{"formula": "atomic H on Si-terminated tetragonal WSi₂(112) with 6.4 CH per nm² preadsorbed", "case": "lateral cell area: 1.24 nm²", "xc": "rev-vdW-DF2", "remark": "the surface itself rearranges", "net Bader charge on the adsorbate [e]": -0.64, "work function change on adsorption [eV]": 0.13, "highest harmonic wavenumber of the adsorbate [cm-1]": 1965}
{"formula": "NiCl₂ adsorbed on the H-precovered (12.8 nm⁻²), Al/Ni-terminated NiAl(110) surface", "case": "lateral cell area: 0.94 nm²", "xc": "rev-vdW-DF2", "remark": "the layer rearranges into a higher form than its reference, and a lower one may exist", "net Bader charge on the adsorbate [e]": -1.07, "work function change on adsorption [eV]": 0.41, "highest harmonic wavenumber of the adsorbate [cm-1]": 303}
{"formula": "acac adsorbed on Al-terminated θ-CuAl2(001) precovered with 10.9 Al per nm²", "case": "1.83 nm² cell, acac: acetylacetonate", "xc": "rev-vdW-DF2", "remark": "the surface itself rearranges; the layer rearranges into a higher form than its reference, and a lower one may exist", "net Bader charge on the adsorbate [e]": -2.62, "work function change on adsorption [eV]": -0.44, "highest harmonic wavenumber of the adsorbate [cm-1]": 3041}
{"formula": "H₂ adsorbed on Si-terminated CoSi₂(111) precovered with 9.9 Cl per nm²", "case": "lateral cell area: 1.12 nm²", "xc": "rev-vdW-DF2", "remark": "the surface itself rearranges; the layer rearranges into a lower form than its reference; may include a further rebuilding of the surface", "net Bader charge on the adsorbate [e]": 0.00, "work function change on adsorption [eV]": 0.00, "highest harmonic wavenumber of the adsorbate [cm-1]": 4292}
{"formula": "N2H4 adsorbed on Rh(111) precovered with 2.5 Me-amd per nm²", "case": "1.57 nm² cell, Me-amd: N,N'-dimethylacetamidinate", "xc": "rev-vdW-DF2", "net Bader charge on the adsorbate [e]": 0.17, "work function change on adsorption [eV]": -0.01, "highest harmonic wavenumber of the adsorbate [cm-1]": 3342}
{"formula": "SiH2(NEt2)2 adsorbed on bare Pt(111)", "case": "coverage 0.60 per nm², intact", "xc": "r2SCAN+rVV10", "remark": "at best metastable, as a reacted form is lower in r2SCAN+rVV10", "net Bader charge on the adsorbate [e]": 0.38, "work function change on adsorption [eV]": -1.15}
{"formula": "Si₂H₆/NiSi(111) adsorption system (Ni/Si-terminated, 1.7 CH₂CHCH₂/nm² preadsorbed)", "case": "lateral cell area: 1.16 nm²", "xc": "rev-vdW-DF2", "remark": "an adsorbed state may be short-lived; it may split as it lands", "net Bader charge on the adsorbate [e]": -0.05, "work function change on adsorption [eV]": 0.00, "highest harmonic wavenumber of the adsorbate [cm-1]": 2158}
{"formula": "Si₂H₆ adsorbed on the (101̄5) surface of Ru precovered with 2.4 Me-amd per nm²", "case": "1.69 nm² cell, Me-amd: N,N'-dimethylacetamidinate", "xc": "rev-vdW-DF2", "remark": "an adsorbate has partly split; an adsorbed state may be short-lived; it may split as it lands", "net Bader charge on the adsorbate [e]": 0.28, "work function change on adsorption [eV]": 0.10, "highest harmonic wavenumber of the adsorbate [cm-1]": 2061}
{"formula": "Al(CH₃)₃(ads) on Al₃Ta(110) (Al-term., 3.6 N(CH₃)₂/nm² preadsorbed)", "case": "lateral cell area: 1.4 nm²", "xc": "rev-vdW-DF2", "remark": "it may split as it lands", "net Bader charge on the adsorbate [e]": -0.03, "work function change on adsorption [eV]": 0.04, "highest harmonic wavenumber of the adsorbate [cm-1]": 3010}
{"formula": "CHOH adsorbed on Mo(321) precovered with 7.2 Cl per nm²", "case": "1.11 nm² cell", "xc": "rev-vdW-DF2", "net Bader charge on the adsorbate [e]": -0.67, "work function change on adsorption [eV]": -0.12, "highest harmonic wavenumber of the adsorbate [cm-1]": 3507}
{"formula": "Hf(OiPr)4 adsorbed on Si0.5Ge0.5(100)-(2×1), with one H on each dimer atom", "case": "adsorbed as the whole molecule, 0.41 per square nanometre", "xc": "r2SCAN+rVV10", "remark": "one random arrangement of the alloy; at best metastable, as a reacted form is lower in r2SCAN+rVV10", "net Bader charge on the adsorbate [e]": -0.03, "vacuum level shift on adsorption [eV]": -0.31}
{"formula": "SiHCl2 adsorbed on Si-terminated NbSi2(10-12) precovered with 7.8 CH3O per nm²", "case": "1.53 nm² cell", "xc": "rev-vdW-DF2", "remark": "the surface itself rearranges", "net Bader charge on the adsorbate [e]": -0.63, "work function change on adsorption [eV]": 0.53, "highest harmonic wavenumber of the adsorbate [cm-1]": 2153}